Relaxed structures from a DFT study of (CH3)3CNH2 adsorbed on Ru(0001) precovered with 2.9 tmm per nm²

They can include metastable forms and reference structures, such as a clean host or a free molecule. Learned potentials proposed many of the starting structures, and made any amorphous part.

A slab (C16H29NRu64), relaxed in rev-vdW-DF2 with the first 32 atoms held:
110
Lattice="10.8425 0 0 -5.4212 9.3898 0 0 0 27.5" pbc="T T F"
Ru 0 1.565 6
Ru 2.711 1.565 6
Ru 5.421 1.565 6
Ru 8.132 1.565 6
Ru -1.355 3.912 6
Ru 1.355 3.912 6
Ru 4.066 3.912 6
Ru 6.777 3.912 6
Ru -2.711 6.26 6
Ru 0 6.26 6
Ru 2.711 6.26 6
Ru 5.421 6.26 6
Ru -4.066 8.607 6
Ru -1.355 8.607 6
Ru 1.355 8.607 6
Ru 4.066 8.607 6
Ru 1.355 0.783 8.138
Ru 4.066 0.783 8.138
Ru 6.777 0.783 8.138
Ru 9.487 0.783 8.138
Ru 0 3.13 8.138
Ru 2.711 3.13 8.138
Ru 5.421 3.13 8.138
Ru 8.132 3.13 8.138
Ru -1.355 5.477 8.138
Ru 1.355 5.477 8.138
Ru 4.066 5.477 8.138
Ru 6.777 5.477 8.138
Ru -2.711 7.825 8.138
Ru 0 7.825 8.138
Ru 2.711 7.825 8.138
Ru 5.421 7.825 8.138
Ru 0 1.57 10.259
Ru 2.718 1.568 10.257
Ru 5.421 1.569 10.258
Ru 8.14 1.569 10.26
Ru -1.35 3.894 10.254
Ru 1.357 3.906 10.277
Ru 4.072 3.905 10.261
Ru 6.788 3.905 10.276
Ru -2.714 6.268 10.256
Ru 0.014 6.268 10.256
Ru 2.72 6.264 10.279
Ru 5.422 6.264 10.279
Ru -4.062 8.603 10.277
Ru -1.35 8.608 10.274
Ru 1.364 8.604 10.279
Ru 4.071 8.612 10.257
Ru 1.35 0.796 12.299
Ru 6.79 0.794 12.302
Ru 1.387 5.467 12.312
Ru 4.068 5.469 12.305
Ru 6.749 5.465 12.31
Ru -1.352 5.553 12.329
Ru -2.727 7.83 12.307
Ru 0.024 7.836 12.306
Ru 4.066 0.741 12.354
Ru 9.494 0.804 12.376
Ru 2.701 3.118 12.364
Ru 5.435 3.121 12.361
Ru 0.012 3.188 12.365
Ru 8.13 3.187 12.367
Ru 2.71 7.825 12.376
Ru 5.432 7.819 12.375
C 8.232 4.024 14.396
C -0.078 4.061 14.381
C -1.354 4.785 14.42
C 9.533 0.579 14.529
C 4.076 0.73 14.521
C 4.066 2.177 14.505
C 2.81 2.899 14.515
C 5.311 2.918 14.508
C -1.372 6.22 14.451
C 2.824 7.817 14.542
C 4.099 8.512 14.518
C 5.349 7.777 14.55
H 7.365 4.634 14.709
H 0.777 4.699 14.678
H -2.298 6.713 14.775
H -0.458 6.735 14.774
H 3.165 0.254 14.908
H 4.998 0.265 14.89
H -0.386 1.015 14.933
H 1.956 2.32 14.888
H 6.179 2.353 14.867
H 5.245 3.924 14.946
H 5.28 6.749 14.929
H 2.859 6.79 14.93
H 8.631 1.022 14.967
H -0.06 3.125 14.962
H 8.252 3.082 14.967
H 2.86 3.903 14.959
H -4.642 8.325 14.971
H 2 8.406 14.962
H 0.775 7.607 16.732
H 5.734 1.221 16.898
N 6.683 0.844 16.996
H 7.278 1.641 17.246
H 3.116 8.343 17.294
H -0.634 8.402 17.483
C 0.4 8.062 17.66
C 1.293 9.232 18.086
C 2.744 8.764 18.239
H 0.372 7.287 18.44
H 8.818 0.217 18.52
H 2.825 7.999 19.024
H 5.169 0.775 19.314
C 6.208 0.424 19.416
H 6.829 1.28 19.725
H 0.816 9.065 20.222

A slab (C16H29NRu64), relaxed in rev-vdW-DF2 with the first 32 atoms held:
110
Lattice="10.8425 0 0 -5.4212 9.3898 0 0 0 27.5" pbc="T T F"
Ru 0 1.565 6
Ru 2.711 1.565 6
Ru 5.421 1.565 6
Ru 8.132 1.565 6
Ru -1.355 3.912 6
Ru 1.355 3.912 6
Ru 4.066 3.912 6
Ru 6.777 3.912 6
Ru -2.711 6.26 6
Ru 0 6.26 6
Ru 2.711 6.26 6
Ru 5.421 6.26 6
Ru -4.066 8.607 6
Ru -1.355 8.607 6
Ru 1.355 8.607 6
Ru 4.066 8.607 6
Ru 1.355 0.783 8.138
Ru 4.066 0.783 8.138
Ru 6.777 0.783 8.138
Ru 9.487 0.783 8.138
Ru 0 3.13 8.138
Ru 2.711 3.13 8.138
Ru 5.421 3.13 8.138
Ru 8.132 3.13 8.138
Ru -1.355 5.477 8.138
Ru 1.355 5.477 8.138
Ru 4.066 5.477 8.138
Ru 6.777 5.477 8.138
Ru -2.711 7.825 8.138
Ru 0 7.825 8.138
Ru 2.711 7.825 8.138
Ru 5.421 7.825 8.138
Ru 2.716 6.23 10.246
Ru 1.337 8.618 10.249
Ru 4.095 8.617 10.247
Ru 0.009 1.562 10.279
Ru 2.716 1.562 10.264
Ru 5.425 1.561 10.275
Ru 8.136 1.566 10.277
Ru -1.355 3.913 10.261
Ru 1.362 3.905 10.28
Ru 4.07 3.908 10.281
Ru 6.785 3.909 10.261
Ru -2.704 6.253 10.261
Ru 0.002 6.256 10.277
Ru 5.43 6.255 10.278
Ru -4.06 8.606 10.28
Ru -1.348 8.606 10.274
Ru 6.809 0.796 12.339
Ru 9.466 0.796 12.329
Ru 0.004 3.132 12.307
Ru 5.426 3.123 12.309
Ru 1.333 5.48 12.329
Ru 4.087 5.484 12.329
Ru -2.711 7.822 12.305
Ru 0.012 7.793 12.338
Ru 2.719 7.819 12.25
Ru 5.429 7.802 12.33
Ru 1.344 0.778 12.385
Ru 4.076 0.764 12.375
Ru 2.721 3.136 12.387
Ru 8.143 3.121 12.364
Ru -1.345 5.49 12.368
Ru 6.766 5.476 12.366
C 1.407 7.139 14.236
C 3.93 7.136 14.235
C 2.677 9.329 14.226
C 2.671 7.869 14.348
C 3.928 0.759 14.54
C 2.703 1.539 14.532
C 8.203 3.258 14.518
C -2.707 4.705 14.516
C 6.847 5.372 14.529
C -1.487 5.487 14.527
H 9.017 0.438 14.6
H 7.199 0.458 14.617
C 1.415 0.867 14.557
C 2.766 2.993 14.556
H 1.432 6.097 14.612
H 3.911 6.092 14.606
H 0.514 7.67 14.623
H 4.829 7.673 14.599
H 7.329 2.752 14.948
H 9.153 2.849 14.891
H 3.71 3.404 14.937
H 6.015 4.76 14.903
H -0.612 4.972 14.947
H 6.852 6.386 14.949
H -1.596 6.51 14.912
H -1.612 9.124 14.918
H 4.803 1.266 14.964
H 0.587 1.469 14.953
H 1.886 3.488 14.985
H -3.988 9.242 14.973
H 0.762 9.154 16.765
H 8.219 1.202 16.948
N 5.831 2.415 16.97
H 4.808 2.461 17.032
H 6.174 3.371 17.115
C 5.839 0.114 17.75
H 4.738 0.092 17.753
C 7.887 1.554 17.936
C 6.359 1.528 18.031
H 8.272 2.576 18.081
H 0.775 8.798 18.514
H 8.336 0.91 18.707
C 5.914 1.979 19.432
H 4.815 1.977 19.508
H 6.27 3 19.64
H 6.309 1.314 20.215

A slab (C16H29NRu64), relaxed in rev-vdW-DF2 with the first 32 atoms held:
110
Lattice="10.8425 0 0 -5.4212 9.3898 0 0 0 27.5" pbc="T T F"
Ru 0 1.565 6
Ru 2.711 1.565 6
Ru 5.421 1.565 6
Ru 8.132 1.565 6
Ru -1.355 3.912 6
Ru 1.355 3.912 6
Ru 4.066 3.912 6
Ru 6.777 3.912 6
Ru -2.711 6.26 6
Ru 0 6.26 6
Ru 2.711 6.26 6
Ru 5.421 6.26 6
Ru -4.066 8.607 6
Ru -1.355 8.607 6
Ru 1.355 8.607 6
Ru 4.066 8.607 6
Ru 1.355 0.783 8.138
Ru 4.066 0.783 8.138
Ru 6.777 0.783 8.138
Ru 9.487 0.783 8.138
Ru 0 3.13 8.138
Ru 2.711 3.13 8.138
Ru 5.421 3.13 8.138
Ru 8.132 3.13 8.138
Ru -1.355 5.477 8.138
Ru 1.355 5.477 8.138
Ru 4.066 5.477 8.138
Ru 6.777 5.477 8.138
Ru -2.711 7.825 8.138
Ru 0 7.825 8.138
Ru 2.711 7.825 8.138
Ru 5.421 7.825 8.138
Ru 0.017 6.269 10.25
Ru -0.001 1.573 10.262
Ru 2.716 1.568 10.258
Ru 5.42 1.568 10.259
Ru 8.139 1.565 10.255
Ru -1.349 3.893 10.253
Ru 1.354 3.907 10.278
Ru 4.071 3.906 10.261
Ru 6.785 3.906 10.277
Ru -2.715 6.269 10.258
Ru 2.723 6.265 10.277
Ru 5.425 6.263 10.283
Ru -4.063 8.602 10.279
Ru -1.351 8.609 10.274
Ru 1.364 8.606 10.278
Ru 4.072 8.611 10.258
Ru 1.345 0.796 12.3
Ru 6.788 0.796 12.3
Ru 6.76 5.448 12.327
Ru 1.392 5.476 12.304
Ru 4.064 5.47 12.306
Ru -1.343 5.556 12.321
Ru -2.728 7.836 12.308
Ru 0.022 7.835 12.304
Ru 4.06 0.743 12.356
Ru 9.486 0.804 12.373
Ru 2.69 3.123 12.363
Ru 5.424 3.116 12.363
Ru -0.002 3.191 12.376
Ru 8.118 3.186 12.354
Ru 2.707 7.825 12.378
Ru 5.428 7.819 12.378
C 8.113 4.201 14.309
C -0.2 4.012 14.42
C -1.41 4.845 14.407
C -1.318 6.277 14.433
C 9.492 0.583 14.524
C 4.036 0.747 14.522
C 4.029 2.194 14.508
C 2.777 2.921 14.518
C 5.28 2.926 14.511
C 2.797 7.809 14.549
C 4.064 8.517 14.519
H 7.283 4.899 14.566
C 5.321 7.791 14.551
H -2.212 6.841 14.736
H 0.686 4.567 14.77
H -0.373 6.725 14.771
H 3.123 0.274 14.907
H 4.955 0.281 14.898
H -0.429 1.02 14.932
H 1.915 2.352 14.889
H 6.138 2.352 14.881
H 7.988 3.28 14.9
H 5.222 3.934 14.944
H 2.844 6.783 14.936
H 5.259 6.765 14.935
H 8.587 1.031 14.954
H -0.3 3.068 14.977
H 2.833 3.928 14.954
H -4.676 8.347 14.974
H 1.967 8.389 14.971
N 6.654 0.757 17.012
H 5.906 1.458 16.974
H 8.813 2.36 16.993
H 0.763 9.245 17.152
H 3.746 9.282 17.267
H 7.459 3.185 17.808
C 8.213 2.387 17.914
C 7.543 1.032 18.163
C 3.176 9.312 18.207
H 2.702 8.328 18.35
H 8.874 2.655 18.751
H 9.297 0.084 19.04
C 6.767 1.071 19.49
H 5.996 1.858 19.464
H 6.265 0.108 19.673
H 7.433 1.275 20.342

A slab (C16H29NRu64), relaxed in rev-vdW-DF2 with the first 32 atoms held:
110
Lattice="10.8425 0 0 -5.4212 9.3898 0 0 0 27.5" pbc="T T F"
Ru 0 1.565 6
Ru 2.711 1.565 6
Ru 5.421 1.565 6
Ru 8.132 1.565 6
Ru -1.355 3.912 6
Ru 1.355 3.912 6
Ru 4.066 3.912 6
Ru 6.777 3.912 6
Ru -2.711 6.26 6
Ru 0 6.26 6
Ru 2.711 6.26 6
Ru 5.421 6.26 6
Ru -4.066 8.607 6
Ru -1.355 8.607 6
Ru 1.355 8.607 6
Ru 4.066 8.607 6
Ru 1.355 0.783 8.138
Ru 4.066 0.783 8.138
Ru 6.777 0.783 8.138
Ru 9.487 0.783 8.138
Ru 0 3.13 8.138
Ru 2.711 3.13 8.138
Ru 5.421 3.13 8.138
Ru 8.132 3.13 8.138
Ru -1.355 5.477 8.138
Ru 1.355 5.477 8.138
Ru 4.066 5.477 8.138
Ru 6.777 5.477 8.138
Ru -2.711 7.825 8.138
Ru 0 7.825 8.138
Ru 2.711 7.825 8.138
Ru 5.421 7.825 8.138
Ru 8.128 1.563 10.249
Ru 0.007 1.574 10.274
Ru 2.721 1.558 10.291
Ru 5.41 1.552 10.297
Ru -1.338 3.918 10.253
Ru 1.356 3.918 10.255
Ru 4.082 3.913 10.254
Ru 6.776 3.928 10.251
Ru -2.706 6.258 10.287
Ru 0.012 6.259 10.255
Ru 2.719 6.262 10.289
Ru 5.427 6.256 10.251
Ru -4.048 8.607 10.262
Ru -1.347 8.61 10.284
Ru 1.365 8.606 10.253
Ru 4.073 8.598 10.251
Ru 1.334 0.739 12.323
Ru 6.761 0.751 12.299
Ru 9.417 0.844 12.338
Ru 5.507 3.1 12.34
Ru 8.142 3.144 12.277
Ru 2.733 3.151 12.296
Ru -2.665 7.82 12.321
Ru -0.004 7.839 12.306
Ru 5.46 7.892 12.321
Ru 4.045 0.764 12.429
Ru 0.082 3.126 12.352
Ru -1.364 5.45 12.361
Ru 4.062 5.419 12.357
Ru 1.357 5.534 12.36
Ru 6.765 5.539 12.374
Ru 2.757 7.84 12.363
C 5.457 9.074 14.262
C 8.775 1.127 14.42
C 6.113 3.175 14.412
C 5.579 4.519 14.445
C 4.147 4.752 14.436
C 4.004 9.242 14.401
H 0.606 0.624 14.453
C 0.599 3.303 14.458
C 0.137 4.68 14.466
C -1.275 4.986 14.479
C 6.475 5.644 14.528
C 1.073 5.771 14.486
C 3.169 8.052 14.482
H 2.587 1.092 14.645
H 7.19 3.14 14.629
N 3.61 0.987 14.677
H 7.704 1.064 14.653
H 1.665 3.21 14.715
H 3.549 3.852 14.66
H 0.623 6.735 14.749
H 3.961 1.939 14.825
H -1.913 4.145 14.771
H -2.194 7.808 14.836
H 9.257 1.989 14.875
H 5.986 6.559 14.862
H 3.713 7.184 14.85
H 5.887 8.272 14.869
H 0.299 8.869 14.903
H 5.597 2.424 15.015
H 7.414 5.46 15.046
H 2.016 5.592 14.999
H -1.529 5.907 15.009
H 2.233 8.202 15.026
H 0.007 2.598 15.05
H 3.828 5.575 15.081
C -2.302 8.275 15.835
C 3.94 0.167 15.899
C 0.009 9.242 15.901
H -3.367 8.479 16.012
H 6.038 0.742 16.125
H -1.962 7.559 16.598
H 0.242 8.479 16.657
C 3.556 0.979 17.144
H 2.482 1.227 17.137
H 4.13 1.919 17.195
H 3.766 0.403 18.058

A slab (C16H29NRu64), relaxed in rev-vdW-DF2 with the first 32 atoms held:
110
Lattice="10.8425 0 0 -5.4212 9.3898 0 0 0 27.5" pbc="T T F"
Ru 0 1.565 6
Ru 2.711 1.565 6
Ru 5.421 1.565 6
Ru 8.132 1.565 6
Ru -1.355 3.912 6
Ru 1.355 3.912 6
Ru 4.066 3.912 6
Ru 6.777 3.912 6
Ru -2.711 6.26 6
Ru 0 6.26 6
Ru 2.711 6.26 6
Ru 5.421 6.26 6
Ru -4.066 8.607 6
Ru -1.355 8.607 6
Ru 1.355 8.607 6
Ru 4.066 8.607 6
Ru 1.355 0.783 8.138
Ru 4.066 0.783 8.138
Ru 6.777 0.783 8.138
Ru 9.487 0.783 8.138
Ru 0 3.13 8.138
Ru 2.711 3.13 8.138
Ru 5.421 3.13 8.138
Ru 8.132 3.13 8.138
Ru -1.355 5.477 8.138
Ru 1.355 5.477 8.138
Ru 4.066 5.477 8.138
Ru 6.777 5.477 8.138
Ru -2.711 7.825 8.138
Ru 0 7.825 8.138
Ru 2.711 7.825 8.138
Ru 5.421 7.825 8.138
Ru -0.001 1.573 10.262
Ru 2.717 1.567 10.257
Ru 5.42 1.569 10.259
Ru 8.139 1.566 10.255
Ru -1.35 3.894 10.253
Ru 1.354 3.908 10.277
Ru 4.072 3.906 10.261
Ru 6.784 3.905 10.277
Ru -2.715 6.269 10.258
Ru 0.017 6.269 10.251
Ru 2.723 6.265 10.277
Ru 5.424 6.264 10.284
Ru -4.063 8.602 10.278
Ru -1.351 8.609 10.274
Ru 1.363 8.605 10.277
Ru 4.072 8.612 10.258
Ru 1.347 0.795 12.3
Ru 6.787 0.797 12.298
Ru 1.39 5.474 12.307
Ru 4.064 5.471 12.307
Ru 6.758 5.451 12.325
Ru -1.345 5.555 12.322
Ru -2.729 7.835 12.308
Ru 0.022 7.836 12.304
Ru 4.062 0.741 12.359
Ru 9.489 0.807 12.376
Ru 2.691 3.121 12.357
Ru 5.424 3.117 12.367
Ru -0.001 3.192 12.37
Ru 8.117 3.186 12.357
Ru 2.706 7.83 12.373
Ru 5.426 7.819 12.379
C 8.125 4.179 14.323
C -0.184 4.014 14.411
C -1.402 4.835 14.408
C -1.32 6.268 14.436
C 9.517 0.598 14.533
C 4.041 0.745 14.528
C 4.02 2.192 14.509
C 2.759 2.904 14.507
C 5.264 2.936 14.517
C 2.783 7.843 14.543
C 4.058 8.533 14.525
H 7.291 4.868 14.585
C 5.301 7.783 14.552
H -2.214 6.827 14.745
H 0.695 4.568 14.775
H -0.373 6.72 14.765
H 3.131 0.265 14.913
H 4.959 0.29 14.92
H -0.395 1.017 14.938
H 1.901 2.316 14.859
H 6.121 2.375 14.911
H 8.02 3.259 14.92
H 2.78 3.909 14.947
H 5.194 3.946 14.942
H 2.799 6.816 14.924
H 5.216 6.756 14.929
H 1.945 8.431 14.941
H 8.626 1.077 14.959
H -0.281 3.061 14.955
H -4.685 8.319 14.98
H 4.004 4.675 16.919
H 1.75 6.732 16.934
N 1.546 5.727 16.971
H 0.532 5.641 17.094
H 2.061 3.127 17.269
H 4.062 6.264 17.726
C 3.751 5.214 17.844
C 2.247 5.12 18.123
C 1.815 3.653 18.202
H 0.728 3.576 18.365
H 4.331 4.779 18.671
H 2.318 3.143 19.036
C 1.915 5.837 19.442
H 2.211 6.896 19.391
H 0.834 5.793 19.645
H 2.442 5.379 20.295

A slab (C16H29NRu64), relaxed in rev-vdW-DF2 with the first 32 atoms held:
110
Lattice="10.8425 0 0 -5.4212 9.3898 0 0 0 27.5" pbc="T T F"
Ru 0 1.565 6
Ru 2.711 1.565 6
Ru 5.421 1.565 6
Ru 8.132 1.565 6
Ru -1.355 3.912 6
Ru 1.355 3.912 6
Ru 4.066 3.912 6
Ru 6.777 3.912 6
Ru -2.711 6.26 6
Ru 0 6.26 6
Ru 2.711 6.26 6
Ru 5.421 6.26 6
Ru -4.066 8.607 6
Ru -1.355 8.607 6
Ru 1.355 8.607 6
Ru 4.066 8.607 6
Ru 1.355 0.783 8.138
Ru 4.066 0.783 8.138
Ru 6.777 0.783 8.138
Ru 9.487 0.783 8.138
Ru 0 3.13 8.138
Ru 2.711 3.13 8.138
Ru 5.421 3.13 8.138
Ru 8.132 3.13 8.138
Ru -1.355 5.477 8.138
Ru 1.355 5.477 8.138
Ru 4.066 5.477 8.138
Ru 6.777 5.477 8.138
Ru -2.711 7.825 8.138
Ru 0 7.825 8.138
Ru 2.711 7.825 8.138
Ru 5.421 7.825 8.138
Ru 8.129 1.563 10.249
Ru 0.007 1.574 10.274
Ru 2.721 1.558 10.291
Ru 5.411 1.553 10.297
Ru -1.338 3.918 10.254
Ru 1.356 3.918 10.255
Ru 4.083 3.913 10.254
Ru 6.776 3.928 10.251
Ru -2.706 6.258 10.287
Ru 0.012 6.259 10.255
Ru 2.72 6.262 10.288
Ru 5.427 6.256 10.252
Ru -4.048 8.607 10.262
Ru -1.347 8.61 10.283
Ru 1.365 8.607 10.254
Ru 4.073 8.599 10.251
Ru 1.335 0.739 12.323
Ru 6.762 0.752 12.3
Ru 9.418 0.844 12.337
Ru 5.508 3.101 12.341
Ru 8.143 3.144 12.277
Ru 2.734 3.151 12.296
Ru -2.665 7.821 12.321
Ru -0.004 7.839 12.305
Ru 5.461 7.892 12.321
Ru 4.045 0.764 12.429
Ru 0.082 3.126 12.352
Ru 4.063 5.419 12.357
Ru -1.363 5.451 12.361
Ru 1.358 5.534 12.359
Ru 6.766 5.54 12.374
Ru 2.758 7.84 12.363
C 5.454 9.081 14.263
C 8.766 1.129 14.415
C 6.116 3.178 14.413
C 5.581 4.521 14.445
C 4.148 4.753 14.435
C 4 9.245 14.4
H 0.603 0.629 14.458
C 0.592 3.304 14.46
C 0.136 4.683 14.467
C -1.274 4.996 14.48
C 6.475 5.648 14.527
C 1.077 5.77 14.486
C 3.169 8.054 14.482
H 2.587 1.103 14.644
H 7.695 1.062 14.647
H 7.193 3.144 14.628
N 3.609 0.991 14.676
H 1.657 3.206 14.719
H 3.551 3.853 14.661
H 0.631 6.736 14.749
H 3.968 1.94 14.821
H -1.916 4.158 14.776
H -2.228 7.818 14.847
H 9.244 1.994 14.872
H 5.984 6.561 14.861
H 3.713 7.187 14.851
H 5.883 8.275 14.864
H 0.281 8.849 14.9
H 5.602 2.427 15.018
H 7.414 5.466 15.046
H 2.019 5.587 14.999
H -1.524 5.92 15.008
H 2.232 8.203 15.024
H -0.006 2.603 15.052
H 3.829 5.577 15.079
C -2.322 8.289 15.846
C 3.934 0.171 15.9
C -0.001 9.23 15.897
H -3.384 8.506 16.031
H 6.039 0.725 16.113
H -1.986 7.571 16.607
H 0.227 8.468 16.657
C 3.564 0.993 17.143
H 2.494 1.255 17.139
H 4.151 1.925 17.19
H 3.77 0.418 18.059
